{"compound": "rhombohedral double perovskite Ba₂BiSbO₆", "system": "under biaxial strain of -1% in the (0001) plane", "method": "QSGW", "onset of strong absorption (10 per μm) [eV]": 4.969, "reflectance at 589 nm [%]": 12.35, "refractive index at 589 nm": 2.084, "extinction coefficient at 589 nm": 0.000, "refractive index at 193 nm": 2.489, "extinction coefficient at 193 nm": 0.618}
{"compound": "Cs₄Cu₂PBi", "space_group": "Amm2", "method": "r²SCAN", "onset of strong absorption (10 per μm) [eV]": 1.821, "reflectance at 589 nm [%]": 31.06, "refractive index at 589 nm": 3.304, "extinction coefficient at 589 nm": 0.802, "refractive index at 193 nm": 1.054, "extinction coefficient at 193 nm": 1.061}
{"compound": "YGeTaO₆", "space_group": "P312", "system": "under biaxial strain of -1% in the (0001) plane", "method": "r²SCAN", "onset of strong absorption (10 per μm) [eV]": 4.804, "reflectance at 589 nm [%]": 12.48, "refractive index at 589 nm": 2.092, "extinction coefficient at 589 nm": 0.000, "refractive index at 193 nm": 2.067, "extinction coefficient at 193 nm": 0.752}
{"compound": "NaLiTiTeO₆", "space_group": "R3", "method": "PBEsol", "onset of strong absorption (10 per μm) [eV]": 3.406, "reflectance at 589 nm [%]": 14.37, "refractive index at 589 nm": 2.221, "extinction coefficient at 589 nm": 0.000, "refractive index at 193 nm": 2.205, "extinction coefficient at 193 nm": 0.689}
{"compound": "MgAl₂SnO₆", "space_group": "P3̄m1", "system": "at p = 3 GPa", "method": "r2SCANh", "onset of strong absorption (10 per μm) [eV]": 6.320, "reflectance at 589 nm [%]": 7.831, "refractive index at 589 nm": 1.776, "extinction coefficient at 589 nm": 0.044, "refractive index at 193 nm": 1.960, "extinction coefficient at 193 nm": 0.168}
{"compound": "Sr4O2TeSe", "space_group": "Amm2", "method": "PBEsol", "onset of strong absorption (10 per μm) [eV]": 2.780, "reflectance at 589 nm [%]": 20.28, "refractive index at 589 nm": 2.637, "extinction coefficient at 589 nm": 0.071, "refractive index at 193 nm": 1.481, "extinction coefficient at 193 nm": 1.617}
{"compound": "MgVO₃", "space_group": "Cmcm", "system": "-3% equibiaxial strain in (010), other strain components zero", "method": "DSH", "onset of strong absorption (10 per μm) [eV]": 7.546, "reflectance at 589 nm [%]": 5.723, "refractive index at 589 nm": 1.629, "extinction coefficient at 589 nm": 0.000, "refractive index at 193 nm": 1.786, "extinction coefficient at 193 nm": 0.000}
{"compound": "SrAsH", "space_group": "R3m", "system": "under biaxial strain of +1.5% in the (0001) plane", "method": "HSE06", "onset of strong absorption (10 per μm) [eV]": 2.594, "reflectance at 589 nm [%]": 22.24, "refractive index at 589 nm": 2.785, "extinction coefficient at 589 nm": 0.001, "refractive index at 193 nm": 2.293, "extinction coefficient at 193 nm": 1.558}
{"compound": "Ag₂HgSiS₄", "space_group": "Pmn2₁", "system": "-4.5% equibiaxial strain in (001), other strain components zero", "method": "r²SCAN", "onset of strong absorption (10 per μm) [eV]": 2.625, "reflectance at 589 nm [%]": 24.99, "refractive index at 589 nm": 2.987, "extinction coefficient at 589 nm": 0.178, "refractive index at 193 nm": 2.256, "extinction coefficient at 193 nm": 1.662}
{"compound": "Ag₂MnWO₆", "space_group": "R3", "method": "PBE0-1/3", "onset of strong absorption (10 per μm) [eV]": 4.184, "reflectance at 589 nm [%]": 16.48, "refractive index at 589 nm": 2.367, "extinction coefficient at 589 nm": 0.000, "refractive index at 193 nm": 2.322, "extinction coefficient at 193 nm": 1.589}
{"compound": "Tl2ZnF4", "space_group": "I4/mmm", "system": "-1% biaxial strain in the (001) plane", "method": "HSE06", "onset of strong absorption (10 per μm) [eV]": 4.968, "reflectance at 589 nm [%]": 7.875, "refractive index at 589 nm": 1.780, "extinction coefficient at 589 nm": 0.000, "refractive index at 193 nm": 1.898, "extinction coefficient at 193 nm": 0.990}
{"compound": "Mg₃Al₂P₄", "space_group": "C2/c", "system": "at p = 1.5 GPa", "method": "HSE06", "onset of strong absorption (10 per μm) [eV]": 3.417, "reflectance at 589 nm [%]": 25.64, "refractive index at 589 nm": 3.051, "extinction coefficient at 589 nm": 0.000, "refractive index at 193 nm": 1.890, "extinction coefficient at 193 nm": 2.859}
{"compound": "NaYbF₃", "space_group": "Pm3̄m", "method": "PBEsol", "onset of strong absorption (10 per μm) [eV]": 6.364, "reflectance at 589 nm [%]": 3.218, "refractive index at 589 nm": 1.437, "extinction coefficient at 589 nm": 0.000, "refractive index at 193 nm": 1.595, "extinction coefficient at 193 nm": 0.160}
{"compound": "monoclinic SrBiO₃", "system": "+3% equibiaxial strain in (010), other strain components zero", "method": "r²SCAN", "onset of strong absorption (10 per μm) [eV]": 1.329, "reflectance at 589 nm [%]": 11.73, "refractive index at 589 nm": 1.914, "extinction coefficient at 589 nm": 0.426, "refractive index at 193 nm": 1.716, "extinction coefficient at 193 nm": 1.438}
{"compound": "Ga2AlB2N5", "space_group": "Imm2", "method": "r²SCAN", "onset of strong absorption (10 per μm) [eV]": 4.964, "reflectance at 589 nm [%]": 15.02, "refractive index at 589 nm": 2.266, "extinction coefficient at 589 nm": 0.000, "refractive index at 193 nm": 2.799, "extinction coefficient at 193 nm": 0.495}
{"compound": "CuAlTiSe4", "space_group": "I-4", "method": "r²SCAN", "onset of strong absorption (10 per μm) [eV]": 1.559, "reflectance at 589 nm [%]": 35.06, "refractive index at 589 nm": 3.176, "extinction coefficient at 589 nm": 1.458, "refractive index at 193 nm": 1.766, "extinction coefficient at 193 nm": 1.395}
{"compound": "Bi₂SeO₆", "space_group": "Cmce", "method": "r²SCAN", "onset of strong absorption (10 per μm) [eV]": 2.075, "reflectance at 589 nm [%]": 24.28, "refractive index at 589 nm": 2.842, "extinction coefficient at 589 nm": 0.502, "refractive index at 193 nm": 2.679, "extinction coefficient at 193 nm": 1.254}
{"compound": "Ca2Ga2O5", "space_group": "Ima2", "system": "+1.2% uniaxial strain along [010]", "method": "PBEsol", "onset of strong absorption (10 per μm) [eV]": 4.299, "reflectance at 589 nm [%]": 12.34, "refractive index at 589 nm": 2.083, "extinction coefficient at 589 nm": 0.000, "refractive index at 193 nm": 2.433, "extinction coefficient at 193 nm": 0.784}
{"compound": "Mg₂SnO₄", "space_group": "C2/m", "method": "HSE06", "onset of strong absorption (10 per μm) [eV]": 5.360, "reflectance at 589 nm [%]": 7.857, "refractive index at 589 nm": 1.779, "extinction coefficient at 589 nm": 0.000, "refractive index at 193 nm": 2.015, "extinction coefficient at 193 nm": 0.286}
{"compound": "Tl₃SeO₃F₃", "space_group": "R3m", "method": "revPBE0", "onset of strong absorption (10 per μm) [eV]": 4.033, "reflectance at 589 nm [%]": 11.45, "refractive index at 589 nm": 2.023, "extinction coefficient at 589 nm": 0.000, "refractive index at 193 nm": 2.337, "extinction coefficient at 193 nm": 0.347}
{"compound": "Cs2AlGaC4O12", "space_group": "P-1", "system": "+2% uniaxial strain along [100], other dimensions held", "method": "mBJ", "onset of strong absorption (10 per μm) [eV]": 7.284, "reflectance at 589 nm [%]": 4.615, "refractive index at 589 nm": 1.547, "extinction coefficient at 589 nm": 0.000, "refractive index at 193 nm": 1.746, "extinction coefficient at 193 nm": 0.004}
{"compound": "Zr₄O₄TeS₃", "space_group": "I4mm", "method": "r²SCAN", "onset of strong absorption (10 per μm) [eV]": 2.392, "reflectance at 589 nm [%]": 29.94, "refractive index at 589 nm": 3.414, "extinction coefficient at 589 nm": 0.091, "refractive index at 193 nm": 2.084, "extinction coefficient at 193 nm": 1.763}
{"compound": "TaVP₂O₁₀", "space_group": "P4mm", "method": "r²SCAN", "onset of strong absorption (10 per μm) [eV]": 2.449, "reflectance at 589 nm [%]": 18.34, "refractive index at 589 nm": 2.491, "extinction coefficient at 589 nm": 0.117, "refractive index at 193 nm": 1.971, "extinction coefficient at 193 nm": 1.182}
{"compound": "MgZn₅SiO₈", "space_group": "Immm", "method": "HSE06", "onset of strong absorption (10 per μm) [eV]": 5.449, "reflectance at 589 nm [%]": 9.116, "refractive index at 589 nm": 1.865, "extinction coefficient at 589 nm": 0.000, "refractive index at 193 nm": 2.190, "extinction coefficient at 193 nm": 0.333}